Bi₂ScAlO₆ (space group P4/mmm, #123) / DFT-PBEsol / a-axis lattice constant 3.918 angstrom / unit-cell edge length c 7.693 angstrom / density ρ 8.239 g cm⁻³ / mean nearest-neighbour distance 2.060 angstrom
Re₂MoO₉ (space group P4/mmm, #123) / DFT-PBE / a-axis lattice constant 3.782 angstrom / unit-cell edge length c 11.37 angstrom / density ρ 6.251 g cm⁻³ / mean nearest-neighbour distance 1.878 angstrom